Crystal; System; Theory; Remark; Result
rutile GeO₂ (P42/mnm) doped with Sb on 4.17% of the Ge sites (1.5×10²¹ cm⁻³); periodic array of neutral dopants, at the undoped r2SCAN lattice, no spin-orbit coupling; r²SCAN; not checked against measurements; "doping-induced valence band edge shift (aligned at the host cores) -0.070 eV; spectral weight PKm(k) of the valence band edge state 99 %; fraction of the valence band edge state on antimony 0.0 %; doping-induced conduction band edge shift (aligned at the host cores) -0.116 eV; remaining spectral weight at the bottom of the conduction band 99 %; antimony character of the conduction band edge 5.4 %"
F-43m AlSb containing 5.4×10²⁰ cm⁻³ of Ge_Sb defects (3.12% of Sb sites); periodic array of neutral dopants, at the undoped r2SCAN+rVV10 lattice, no spin-orbit coupling; HSE06 on r²SCAN geometries; not checked against measurements; "doping-induced valence band edge shift (aligned at the host cores) 0.092 eV; spectral weight PKm(k) of the valence band edge state 99 %; fraction of the valence band edge state on germanium 3.3 %; doping-induced conduction band edge shift (aligned at the host cores) 0.044 eV; remaining spectral weight at the bottom of the conduction band 100 %; germanium character of the conduction band edge 0.7 %"
Fd-3m Si_(1−x)S_x with x = 1.56% (7.7×10²⁰ substitutional S atoms per cm³); periodic array of neutral dopants, at the undoped r2SCAN lattice, no spin-orbit coupling; r²SCAN; "not checked against measurements; its carriers are neither clearly free nor bound"; "doping-induced valence band edge shift (aligned at the host cores) -0.096 eV; spectral weight PKm(k) of the valence band edge state 96 %; fraction of the valence band edge state on sulfur 1.6 %"
ZnO (P63mc) with Re on 2.78% of the Zn sites (1.2×10²¹ cm⁻³); periodic array of neutral dopants, at the undoped r2SCAN lattice, site symmetry 1, no spin-orbit coupling; HSE06 on r²SCAN geometries; "not checked against measurements; another form is close in energy, and other methods may prefer it"; "doping-induced valence band edge shift (aligned at the host cores) -0.059 eV; spectral weight PKm(k) of the valence band edge state 83 %; fraction of the valence band edge state on rhenium 0.5 %; spin splitting at the top of the valence band (E_minority − E_majority) 0.022 eV"
F-43m AlSb containing 2.7×10²⁰ cm⁻³ of C_Al defects (1.56% of Al sites); periodic array of neutral dopants, at the undoped r2SCAN+rVV10 lattice, no spin-orbit coupling; TASK on r²SCAN geometries; not checked against measurements; "doping-induced valence band edge shift (aligned at the host cores) 0.009 eV; spectral weight PKm(k) of the valence band edge state 99 %; fraction of the valence band edge state on carbon 0.3 %; spin splitting at the top of the valence band (E_minority − E_majority) 0.008 eV; doping-induced conduction band edge shift (aligned at the host cores) -0.036 eV; remaining spectral weight at the bottom of the conduction band 67 %"
F-43m GaSb containing 5.5×10²⁰ cm⁻³ of Bi_Sb defects (3.12% of Sb sites); periodic array of neutral dopants, at the undoped r2SCAN+rVV10 lattice, no spin-orbit coupling; r²SCAN; not checked against measurements; "doping-induced valence band edge shift (aligned at the host cores) 0.018 eV; spectral weight PKm(k) of the valence band edge state 100 %; fraction of the valence band edge state on bismuth 2.5 %; doping-induced conduction band edge shift (aligned at the host cores) -0.026 eV; remaining spectral weight at the bottom of the conduction band 100 %; bismuth character of the conduction band edge 2.2 %"
chlorine-doped c-SrTiO₃ (Pm-3m) (Cl on 2.08% of O sites, 1.0×10²¹ Cl atoms per cm³); periodic array of neutral dopants, at the undoped r2SCAN lattice, no spin-orbit coupling; LAK on r²SCAN geometries; "not checked against measurements; forms that distort the whole host were lower"; "doping-induced valence band edge shift (aligned at the host cores) -0.053 eV; spectral weight PKm(k) of the valence band edge state 96 %; fraction of the valence band edge state on chlorine 1.0 %; doping-induced conduction band edge shift (aligned at the host cores) 0.059 eV; remaining spectral weight at the bottom of the conduction band 96 %; chlorine character of the conduction band edge 0.2 %"
P-3m1 HfS₂ doped with 6.2×10^20 cm^-3 Nb on Hf sites (4.17% substitution); bulk layered crystal, periodic array of neutral dopants, at the undoped r2SCAN+rVV10 lattice, site symmetry 2/m, no spin-orbit coupling; LAK on r²SCAN+rVV10 geometries; "not checked against measurements; another form is close in energy, and other methods may prefer it"; "doping-induced valence band edge shift (aligned at the host cores) -0.005 eV; spectral weight PKm(k) of the valence band edge state 100 %; fraction of the valence band edge state on niobium 0.0 %; spin splitting at the top of the valence band (E_minority − E_majority) 0.001 eV; doping-induced conduction band edge shift (aligned at the host cores) -0.118 eV; remaining spectral weight at the bottom of the conduction band 50 %"
magnesium-doped GaAlAs₂ (P-4m2) containing 3.4×10²⁰ cm⁻³ of substitutional Mg_Ga (3.12% of that sublattice); ordered alloy, periodic array of neutral dopants, at the undoped r2SCAN lattice, no spin-orbit coupling; TASK on r²SCAN geometries; not checked against measurements; "doping-induced valence band edge shift (aligned at the host cores) 0.042 eV; spectral weight PKm(k) of the valence band edge state 96 %; fraction of the valence band edge state on magnesium 0.3 %; doping-induced conduction band edge shift (aligned at the host cores) 0.053 eV; remaining spectral weight at the bottom of the conduction band 94 %; magnesium character of the conduction band edge 0.1 %"
lead-doped R3m InGaZnO₄ with a dopant concentration of 3.1×10²¹ cm⁻³ (25% of the indium sites); crystal with Ga and Zn in separate layers, periodic array of neutral dopants, at the undoped r2SCAN lattice, no spin-orbit coupling; HSE06 on r²SCAN geometries; "not checked against measurements; its carriers are neither clearly free nor bound"; "doping-induced valence band edge shift (aligned at the host cores) -0.014 eV; spectral weight PKm(k) of the valence band edge state 98 %; fraction of the valence band edge state on lead 0.2 %"
GaN (P63mc) with Cl on 2.78% of the N sites (1.2×10²¹ cm⁻³); periodic array of neutral dopants, at the undoped r2SCAN lattice, no spin-orbit coupling; LAK on r²SCAN geometries; not checked against measurements; "doping-induced valence band edge shift (aligned at the host cores) -0.081 eV; spectral weight PKm(k) of the valence band edge state 93 %; fraction of the valence band edge state on chlorine 0.3 %; doping-induced conduction band edge shift (aligned at the host cores) -0.144 eV; remaining spectral weight at the bottom of the conduction band 97 %; chlorine character of the conduction band edge 0.7 %"
F-43m AlSb containing 2.7×10²⁰ cm⁻³ of C_Sb defects (1.56% of Sb sites); periodic array of neutral dopants, at the undoped r2SCAN+rVV10 lattice, no spin-orbit coupling; TASK on r²SCAN geometries; not checked against measurements; "doping-induced valence band edge shift (aligned at the host cores) 0.031 eV; spectral weight PKm(k) of the valence band edge state 98 %; fraction of the valence band edge state on carbon 0.4 %; doping-induced conduction band edge shift (aligned at the host cores) -0.005 eV; remaining spectral weight at the bottom of the conduction band 86 %; carbon character of the conduction band edge 2.6 %"
InGaZnO4 (R3m) with W on 4% of the Zn sites (4.9×10²⁰ cm⁻³); crystal with Ga and Zn in separate layers, periodic array of neutral dopants, at the undoped r2SCAN lattice, site symmetry 3m, no spin-orbit coupling; r²SCAN; not checked against measurements; "doping-induced valence band edge shift (aligned at the host cores) -0.027 eV; spectral weight PKm(k) of the valence band edge state 81 %; fraction of the valence band edge state on tungsten 0.1 %; spin splitting at the top of the valence band (E_minority − E_majority) 0.001 eV; doping-induced conduction band edge shift (aligned at the host cores) -0.037 eV; remaining spectral weight at the bottom of the conduction band 99 %"
F-43m GaSb containing 5.5×10²⁰ cm⁻³ of P_Sb defects (3.12% of Sb sites); periodic array of neutral dopants, at the undoped r2SCAN+rVV10 lattice, no spin-orbit coupling; r²SCAN; not checked against measurements; "doping-induced valence band edge shift (aligned at the host cores) -0.028 eV; spectral weight PKm(k) of the valence band edge state 98 %; fraction of the valence band edge state on phosphorus 1.2 %; doping-induced conduction band edge shift (aligned at the host cores) -0.082 eV; remaining spectral weight at the bottom of the conduction band 98 %; phosphorus character of the conduction band edge 3.1 %"
F-43m GaAs containing 3.4×10²⁰ cm⁻³ of Sc_Ga defects (1.56% of Ga sites); periodic array of neutral dopants, at the undoped r2SCAN lattice, no spin-orbit coupling; r²SCAN; not checked against measurements; "doping-induced valence band edge shift (aligned at the host cores) -0.034 eV; spectral weight PKm(k) of the valence band edge state 98 %; fraction of the valence band edge state on scandium 1.7 %; doping-induced conduction band edge shift (aligned at the host cores) 0.028 eV; remaining spectral weight at the bottom of the conduction band 96 %; scandium character of the conduction band edge 0.1 %"
Zn2SnO4 (P4122) with Ce on 3.12% of the Zn sites (7.7×10²⁰ cm⁻³); periodic array of neutral dopants, site beside 4 O, at the undoped r2SCAN lattice, no spin-orbit coupling; TASK on r²SCAN geometries; "not checked against measurements; the relaxation didn't fully converge"; "doping-induced valence band edge shift (aligned at the host cores) -0.039 eV; spectral weight PKm(k) of the valence band edge state 97 %; fraction of the valence band edge state on cerium 0.1 %; spin splitting at the top of the valence band (E_minority − E_majority) 0.000 eV; doping-induced conduction band edge shift (aligned at the host cores) 0.014 eV; remaining spectral weight at the bottom of the conduction band 96 %"
2H-WS2 (P63/mmc) with V on 3.12% of the W sites (5.7×10²⁰ cm⁻³); bulk layered crystal, periodic array of neutral dopants, at the undoped r2SCAN+rVV10 lattice, no spin-orbit coupling; HSE06 on r²SCAN+rVV10 geometries; not checked against measurements; "doping-induced valence band edge shift (aligned at the host cores) 0.127 eV; spectral weight PKm(k) of the valence band edge state 97 %; fraction of the valence band edge state on vanadium 6.3 %; doping-induced conduction band edge shift (aligned at the host cores) 0.034 eV; remaining spectral weight at the bottom of the conduction band 99 %; vanadium character of the conduction band edge 2.7 %"
crystalline BAs (F-43m) containing 6.25 Si_As impurities per hundred As sites (2.3×10²¹ cm⁻³); periodic array of neutral dopants, at the undoped r2SCAN lattice, no spin-orbit coupling; r²SCAN; not checked against measurements; "doping-induced valence band edge shift (aligned at the host cores) 0.193 eV; spectral weight PKm(k) of the valence band edge state 97 %; fraction of the valence band edge state on silicon 4.3 %; doping-induced conduction band edge shift (aligned at the host cores) 0.121 eV; remaining spectral weight at the bottom of the conduction band 99 %; silicon character of the conduction band edge 2.3 %"
Sn_Ti-doped cubic SrTiO₃ (Pm-3m) at 3.7% Ti-site occupancy (6.2×10^20 cm^-3); periodic array of neutral dopants, at the undoped r2SCAN lattice, no spin-orbit coupling; TASK on r²SCAN geometries; "not checked against measurements; forms that distort the whole host were lower"; "doping-induced valence band edge shift (aligned at the host cores) -0.013 eV; spectral weight PKm(k) of the valence band edge state 100 %; fraction of the valence band edge state on tin 0.0 %; doping-induced conduction band edge shift (aligned at the host cores) 0.027 eV; remaining spectral weight at the bottom of the conduction band 80 %; tin character of the conduction band edge 0.0 %"
P4̅m2 InAlP₂ with Se at 1.4×10²¹ cm⁻³ on 6.25% of P sites; ordered alloy, periodic array of neutral dopants, at the undoped r2SCAN lattice, no spin-orbit coupling; r²SCAN; not checked against measurements; "doping-induced valence band edge shift (aligned at the host cores) -0.103 eV; spectral weight PKm(k) of the valence band edge state 97 %; fraction of the valence band edge state on selenium 2.9 %; doping-induced conduction band edge shift (aligned at the host cores) -0.084 eV; remaining spectral weight at the bottom of the conduction band 93 %; selenium character of the conduction band edge 3.4 %"
crystalline GaP (F-43m) containing 6.25 S_P impurities per hundred P sites (1.5×10²¹ cm⁻³); periodic array of neutral dopants, at the undoped r2SCAN lattice, no spin-orbit coupling; LAK on r²SCAN geometries; not checked against measurements; "doping-induced valence band edge shift (aligned at the host cores) -0.134 eV; spectral weight PKm(k) of the valence band edge state 96 %; fraction of the valence band edge state on sulfur 2.5 %; doping-induced conduction band edge shift (aligned at the host cores) -0.097 eV; remaining spectral weight at the bottom of the conduction band 85 %; sulfur character of the conduction band edge 5.7 %"
F-43m AlAs containing 3.4×10²⁰ cm⁻³ of Mg_Al defects (1.56% of Al sites); periodic array of neutral dopants, at the undoped r2SCAN lattice, no spin-orbit coupling; TASK on r²SCAN geometries; not checked against measurements; "doping-induced valence band edge shift (aligned at the host cores) 0.058 eV; spectral weight PKm(k) of the valence band edge state 90 %; fraction of the valence band edge state on magnesium 0.6 %; doping-induced conduction band edge shift (aligned at the host cores) 0.026 eV; remaining spectral weight at the bottom of the conduction band 99 %; magnesium character of the conduction band edge 0.2 %"
α-Ga₂O₃ (R-3c) with a 6.25% W fraction on the Ga sublattice (2.6×10²¹ cm⁻³); periodic array of neutral dopants, at the undoped r2SCAN lattice, no spin-orbit coupling; HSE06 on r²SCAN geometries; not checked against measurements; "doping-induced valence band edge shift (aligned at the host cores) -0.090 eV; spectral weight PKm(k) of the valence band edge state 94 %; fraction of the valence band edge state on tungsten 0.2 %; spin splitting at the top of the valence band (E_minority − E_majority) 0.031 eV; doping-induced conduction band edge shift (aligned at the host cores) 0.171 eV; remaining spectral weight at the bottom of the conduction band 95 %"
F-43m ZnTe containing 5.6×10²⁰ cm⁻³ of Sb_Te defects (3.12% of Te sites); periodic array of neutral dopants, at the undoped r2SCAN+rVV10 lattice, no spin-orbit coupling; LAK on r²SCAN geometries; not checked against measurements; "doping-induced valence band edge shift (aligned at the host cores) 0.159 eV; spectral weight PKm(k) of the valence band edge state 87 %; fraction of the valence band edge state on antimony 12 %; doping-induced conduction band edge shift (aligned at the host cores) 0.055 eV; remaining spectral weight at the bottom of the conduction band 96 %; antimony character of the conduction band edge 0.9 %"